Simulation summary

1. Mg4CdPb (Amm2): DFT (r2SCAN) volumetric mass density 5.02 g/cm3, formation energy ΔE$_{cp}$ relative to the most competing phases 79 meV per atom, E$_{coh}$ 1.84 eV atom⁻¹, density of states at the Fermi energy 0.363 per eV per atom
2. Li$_2$LaAs$_2$ (P4/nmm): r²SCAN+rVV10 volumetric mass density 5.20 g/cm3, formation energy ΔE$_{cp}$ relative to the most competing phases 69 meV per atom, E$_{coh}$ 3.85 eV atom⁻¹, density of states at the Fermi energy 0.12 per eV per atom
3. Rb2TeI4Cl2 (I4/mmm): DFT (r2SCAN) volumetric mass density 3.99 g/cm3, formation energy ΔE$_{cp}$ relative to the most competing phases 21 meV per atom, E$_{coh}$ 2.34 eV atom⁻¹
4. RbMn$_4$AsTe$_3$ (Amm2): r²SCAN+rVV10 volumetric mass density 4.50 g/cm3, formation energy ΔE$_{cp}$ relative to the most competing phases 34 meV per atom, E$_{coh}$ 3.47 eV atom⁻¹
5. KYF$_4$ (P4/mmm), no spin: DFT (PBE) volumetric mass density 3.59 g/cm3, E$_{coh}$ 5.31 eV atom⁻¹; vs expt.: KYF4 (trigonal, P31): density 3.49 g/cm³ (300 K)
6. Cu$_3$MnO$_4$ (Pnnm): DFT (r2SCAN) volumetric mass density 5.86 g/cm3, E$_{coh}$ 4.45 eV atom⁻¹
7. LiLaSnP$_2$ (Pnma): DFT (r2SCAN) volumetric mass density 4.43 g/cm3, formation energy ΔE$_{cp}$ relative to the most competing phases 23 meV per atom, E$_{coh}$ 4.06 eV atom⁻¹
8. FeCoSi (P3m1): r²SCAN+rVV10 volumetric mass density 7.45 g/cm3, formation energy ΔE$_{cp}$ relative to the most competing phases 24 meV per atom, E$_{coh}$ 5.29 eV atom⁻¹, density of states at the Fermi energy 0.23 per eV per atom
9. K$_6$PdPt$_2$ (Immm), no spin: DFT (PBE) volumetric mass density 3.51 g/cm3, E$_{coh}$ 2.19 eV atom⁻¹
10. Eu$_2$Pd$_4$Pt$_2$B (Imm2): DFT (r2SCAN) volumetric mass density 12.48 g/cm3, formation energy ΔE$_{cp}$ relative to the most competing phases -13 meV per atom, E$_{coh}$ 5.01 eV atom⁻¹, density of states at the Fermi energy 0.89 per eV per atom
11. PbSnO3 (R-3): DFT (r2SCAN) volumetric mass density 7.13 g/cm3, formation energy ΔE$_{cp}$ relative to the most competing phases 20 meV per atom, E$_{coh}$ 4.54 eV atom⁻¹; vs expt.: PbSnO3 (phase not stated): density 8.1 g/cm³
12. GdRh2Be2 (P-3m1): DFT (PBE) volumetric mass density 7.81 g/cm3, formation energy ΔE$_{cp}$ relative to the most competing phases 312 meV per atom, E$_{coh}$ 4.82 eV atom⁻¹, density of states at the Fermi energy 0.41 per eV per atom